Computed values

At the PBEsol ΔSCF on r²SCAN+rVV10 geometries level, a surface Hf atom (bonded to 4 O, 2 F and H; 1.1 Å below the adsorbate-free surface's top heavy atom) beside intact adsorbed B2H6 on fluorinated m-HfO$_{2}$(001) with 7.6 bridging F/nm² (areal coverage of 0.95 per square nanometer) (remark: its lab check passed, but had no case like this; one of several forms of this termination; the surface is metastable, as it has a lower form; at best metastable, as a reacted form is lower; less sure for a transition metal in a compound) shows a hafnium 4f7/2 core-electron binding energy shift (ΔCEBE) from the same level in the substrate of 0.16 eV.